Co3CuNi4 intermetallic (P2/m, no. 10) | hybrid DFT (HSE06) (remark: doubtful: it includes the strain energy of another functional's geometry) | ΔE_f -0.02 eV per atom
Sn3Ge2SiN8 (R3m) | hybrid DFT (HSE06) | calculated widest band gap in the vicinity of the Fermi level 1.940 eV | calculated electronic gap between occupied and empty levels 1.940 eV
zirconium iridium platinum silicide (Zr2Ir3PtSi4) (C222, no. 21), Hf on the Zr site, 1 out of 6 | DFT (LDA) (remark: doubtful: it includes the strain energy of another functional's geometry) | ΔE_sub 0.43 eV
SrCa2Zn2 intermetallic (P4/mbm, no. 127), Ga on the Zn site, 1 out of 12 | AM05 | average DOS within approximately ±0.4 eV of the Fermi level 0.800 states/eV per atom